Simulation summary

[DD-PBE0 on HSE06 geometries] baddeleyite (zirconium oxide), substitutional molybdenum impurity at the zirconium site, charge 0, spin 1, about C1 symmetry, nucleus: O with 1 Mo at 2.16 Å and 3 Zr at 2.16 to 2.27 Å, 2.16 Å from the atom with the most spin: Fermi contact hyperfine coupling a_iso of ¹⁷O = 0.09 MHz, anisotropic part b of the ¹⁷O hyperfine interaction (A∥ = a_iso + 2b) = 2.03 MHz, e²qQ/h for ¹⁷O = -1.93 MHz, Voronoi spin population of the atom = 0.047 electrons
[GGA-PBEsol] lanthanum-doped Hf0.25Zr0.75O2 in the polar Pca2_1 phase, La on 6.25% of cation sites with compensating V_O on 1.56% of O sites, zero stress, single Zr23Hf7La2O63 SQS, single domain, axis 1 ∥ long axis, axis 3 ∥ P (fluorite reference) (remark: not checked against measurements): elastic stiffness C11 = 338 GPa, elastic stiffness C22 = 346 GPa, elastic stiffness C33 = 346 GPa, elastic stiffness C23 = 120 GPa, elastic stiffness C13 = 109 GPa, elastic stiffness C12 = 135 GPa
[optB88-vdW//rev-vdW-DF2] bond cleavage in AlI3* yielding AlI2* and I* on the Al/Ni-terminated (110) facet of NiAl decorated with Ni adatoms at 22.4 nm⁻², surface cell area 0.94 nm² (remark: the same calculation in rev-vdW-DF2 missed its lab check on clean surfaces' barriers; no saddle was found on the path; a reactant or product has no intact minimum): maximum energy along the proposed reaction path, relative to the gas-phase reactant = -3.66 eV
[GGA-PBEsol] Si(110) surface with all other sites capped by H, band of the rock of SiH3 bonded to Ge (mixed with the rock of SiH3 bonded to Si; 2 modes per cell) at the reacting site after the step Si2H6(g) → SiH3* + SiH3* (at two bonded surface atoms (bare Si and bare Ge)), cell area 1.3 nm² (remark: the product may have lower forms): harmonic vibrational frequency (intensity-weighted average) = 476 cm-1
[HSE06 (relaxed in HSE06)] H interstitial in amorphous In-Ge-O (In:Ge = 5:1), structure 4, 155 atoms per cell (remark: a learned potential made the glass; the activation energy is too high, to judge by measurements on In-Ga-Zn oxides): long-range migration barrier from the lowest-energy site, charge state +1 = 1.21 eV
[r2SCAN ΔSCF] amorphous oxide of Ga and Zn in the atomic ratio 2:1, Zn atom (neighbours O at 1.98, 2.00, 2.11, 2.24, 2.29 and 2.47 Å; nearest metal Zn at 2.87 Å), non-defective cell, melt-quench realization 3 (remark: not checked against measurements; a learned potential made the glass): Zn 2p core-level binding energy shift relative to the Zn average in the defect-free film = 0.07 eV
[GGA-PBEsol] monoclinic hafnium dioxide (P2_1/c, no. 14), fluorine in an interstitial position, in the q = -1 charge state: nearest-neighbor F–Hf distance = 2.12 Å, F–Hf stretching force constant for the nearest Hf atom = 5.5 eV/Å², d(F–Hf) for the 2nd closest Hf atom = 2.21 Å, bond-stretching force constant between fluorine and its 2nd closest hafnium atom = 2.4 eV/Å², nearest-neighbor F–O distance = 2.24 Å, F–O stretching force constant for the nearest O atom = 7.4 eV/Å²
[r2SCAN molecular dynamics] F-bearing amorphous SiO2, rearranged, one impact of a neutral 50 eV Ar atom, normal impact, line of incidence missing the top F by 0.81 Å and the Si 1.3 Å below the top by 1.47 Å, substrate at 0 K, z measured downward from the highest host atom, z < 0 above (remark: the total energy wasn't well conserved; one trajectory, not a mean; a learned potential made the glass): kinetic energy of the target slab 24.6 fs into the simulation = 20.52 eV, kinetic energy of the target slab 31.2 fs into the simulation = 19.09 eV, kinetic energy of the target slab 67.4 fs into the simulation = 13.66 eV, kinetic energy of the target slab 187.8 fs into the simulation = 16.80 eV, kinetic energy of the target slab 421.1 fs into the simulation = 11.29 eV, kinetic energy of the target slab 670.5 fs into the simulation = 5.81 eV
[r²SCAN] Cu (Fm-3m), ordered alloy with Si on 1 of 16 Cu sites, neutral Cu15Si cell of symmetry Im-3m, in tension along [110], other stresses relaxed: stored elastic energy at 10% elongation = 26.1 meV atom⁻¹
[rev-vdW-DF2] the reaction TaH3Cp2* → TaH3(Cp)* + (Cp)* on N-terminated ε-TaN(10-11) (remark: this method missed its lab check; it probably has a faster way to split): ETS − E(gas-phase reactant) = -2.96 eV
[HSE] YAG (yttrium aluminum garnet) (Ia-3d, no. 230), lithium in an interstitial position (remark: a lower state may be missing; this method missed its lab check on levels): photoluminescence linewidth at 300 K for recombination of a valence-band hole with the defect in charge state 0 = 0.64 eV
[r²SCAN] layered hexagonal AlN alloyed with Zn and Ti (8.33% and 8.33% of the cation sublattice, respectively), flat layers imposed, epitaxially strained to the (0001) plane of the wurtzite phase at +2% biaxial strain, single Al40Zn4Ti4N48 SQS (remark: not checked against measurements): a lattice parameter = 3.204 Å, c lattice parameter = 4.370 Å
[HSE06 on r2SCAN geometries] amorphous mixed oxide of indium, gallium and zinc in the atomic proportions 2:1:3, O atom (bonded to 2 Ga and 1 Zn; 2.43 Å from the defect) at an O vacancy (charge +2; the missing O was bonded to 3 In and 1 Ga; nearest metals In at 2.2 Å, In at 2.3 Å, In at 2.5 Å, Ga at 2.6 Å and Ga at 3.1 Å) (remark: such values missed their lab check; a learned potential made the glass): C_Q(¹⁷O) = 4.78 MHz
[PBEsol at r2SCAN's lattice] boron nitride (F-43m, no. 216), substitutional silicon impurity at the boron site complexed with a substitutional magnesium impurity at the boron site, charge 0, C1 but nearly Cs symmetry, atom: the defect's Si, with 4 N as neighbours: Einstein frequency along the stiffest axis (all other atoms fixed) = 717 cm-1
[r2SCAN+rVV10] hydroxylated MgO(111) at a bridging-OH coverage of 13.1 per nm², band of the O-H stretch of weakly hydrogen-bonded OH bonded to three Mg (2 modes per cell) at the reacting site after the step O-H* + Hf(NMe2)4 → O-Hf(NMe2)3* + HNMe2, cell area 0.9 nm² (remark: not checked against measurements; the product may have lower forms): IR band intensity per simulation cell (electric field along the surface normal) = 47 km/mol
[r2SCAN+rVV10//rev-vdW-DF2] gaseous Ga2(C6H14NO)2(Me)4 in the saturated vapor over solid Ga2(C6H14NO)2(Me)4 (C6H14NO has SMILES CC(C)N([O-])C(C)C), molecular crystal, P-1, Z = 1 per primitive cell, hypothetical packing taken from the Al analogue (remark: the same calculation in rev-vdW-DF2 missed its lab check on differences between like compounds; melting and decomposition are ignored): gas-phase mole fraction at the 1 Torr saturation temperature = 0.97